Simulation summary

amorphous SiO2 with 4.1 OH/nm², reaction O-H* + Hf(MeCp)2Me(OMe) → O-Hf(MeCp)2(OMe)* + CH4 (Hf(MeCp)2Me(OMe) = methoxo(methyl)bis(methylcyclopentadienyl)hafnium) at a full inhibitor layer of bis(dimethylamino)dimethylsilane (bound by SiMe2(NMe2)2 + H* → SiC4H12N* + C2H7N; 2.1 per nm²), 1.45 nm² cell, gas at 10 Pa
functional: transition-state theory on r2SCAN+rVV10
remark: not checked against measurements; one patch of a glass that a learned potential made; the slab has a lower form; with estimated vibrations
kB T² d ln k/dT for the reaction from the adsorbed state at 250 °C: 1.47 eV
log10 of the attempt frequency for reaction from the adsorbed state in s⁻¹ at 250 °C: 12.8
log10 of the rate constant from the adsorbed state in s⁻¹ at 250 °C: -1.4
log10(k_−1/s⁻¹) for the reverse step at 250 °C: 6.0
log10 of the reactive uptake coefficient at 250 °C: -12.5